Compound & Space group & System & Functional & Remark & Work function [eV] \\
\hline
AlCuNb (110) surface & I4mm & 12.2 Å thick film & HSE & - & 4.20 \\
TiF & R3̄m & freestanding sheet, 2L & DFT-LDA & - & 4.80 \\
Ga₆CuPd₅ (010) surface & Cmmm & 19.5 Å thick film & GGA-PBEsol & - & 4.76 \\
In₂AuPd & - & film, in (110) orientation,, roughly 12 Å in thickness, outermost In sites occupied by Sb & GGA-PBEsol & - & 4.33 \\
Al₃V₂ & - & film, in (100) orientation,, ~9 Å thick ({310} of the parent cubic lattice), outermost Al replaced by In & HSE & - & 4.05 \\
In₄Ba₃Ge₂ (010) surface & C2/m & 4.8 Å thick film & GGA-PBEsol & - & 2.71 \\
AuAg2 & Immm & (100) surface, 8.5 Å film & r2SCAN+SOC & doubtful & 4.38 \\
PtTeSe₄ & C2/m & freestanding sheet, 3L & DFT-LDA & doubtful & 5.29 \\
AsSeCl & - & neutral Se-on-Cl antisite in a sheet, calculated in a cell of 36 atoms & TASK & doubtful & 6.05 \\
Pd₂Mo (0001) surface & R3̄m & 20.2 Å thick film & MS-B86bl & - & 4.01 \\
Sn₂CuPdLa (100) surface & P4/nmm & 6.7 Å thick film & GGA-PBEsol & - & 4.04 \\
Rh₂B & - & film, in (001) orientation,, roughly 8 Å in thickness, outermost Rh sites occupied by Ru & GGA-PBEsol & - & 5.13 \\
Ga₂AuPdCa (100) surface & P4/nmm & 8.4 Å thick film & r²SCAN & - & 3.88 \\
Al₈Cu (100) surface & I4/mmm & 8.4 Å thick film & HSE & - & 3.78 \\
Y2RhSn & P21/m & (010) surface, 7.7 Å film & HSE & - & 3.33 \\
Al₃Ag₄ & - & film, in (100) orientation,, ~11 Å thick ({211} of the parent cubic lattice) & DFT-LDA & - & 4.65 \\
PdNb₂ (101) surface & I4/mcm & 6.0 Å thick film & r²SCAN & - & 4.20 \\
W₅V₄Nb (110) surface & P4/mmm & 6.5 Å thick film & vdW-DF2 & - & 4.97 \\
V₅TaC₄ & - & film, in (100) orientation,, around 12 Å in thickness, indices relative to the ordered structure's axes, outermost V exchanged for Nb & GGA-PBEsol & - & 4.22 \\
TlK (112̄0) surface & P6₃/mmc & 10.7 Å thick film & r²SCAN & - & 2.46 \\
AlY₂ (001) surface & Pnma & 18.7 Å thick film & mBEEF & - & 3.45 \\
Al₃Ni₂Mn (110) surface & P4/mmm & 4.0 Å thick film & optPBE-vdW & - & 4.74 \\
Cu₂PdSc₂ (101) surface & I4/mmm & 9.6 Å thick film & GGA-PBEsol & - & 3.36 \\
Al₃Co₂Ru (110) surface & P4/mmm & 4.1 Å thick film & HSE & doubtful: the cells may be in different spin or electronic states, so their differences needn't come from the stated change & 4.62 \\
AuMn₂N (112̄0) surface & R3̄m & 4.3 Å thick film & HSE & doubtful & 4.01 \\
BaGa2Ge2 & P-3m1 & (10-11) surface, 10.0 Å film & EV93 & doubtful & 2.83 \\
Hf₅ScC₆ (010) surface & C2/m & 4.9 Å thick film & r2SCAN+SOC & - & 3.84 \\
In₂NiPd (110) surface & Fm3̄m & 6.8 Å thick film & r²SCAN & - & 4.50 \\
MgScRhPd & F-43m & (110) surface, 6.7 Å film & HSE & - & 3.97 \\
InBiO2 & - & (10-10) film, about 9 Å thick (on the ordered crystal's own axes), with Au for the outermost Bi & HSE & - & 4.03 \\
Al₄Ti₂Y (100) surface & I4/mmm & 6.8 Å thick film & GGA-PBEsol & - & 4.41 \\
AlFe₃ & - & film, in (101̄0) orientation,, film thickness ca. 9 Å, Miller–Bravais indices {10-10} in the underlying hexagonal lattice & DFT-LDA & - & 4.84 \\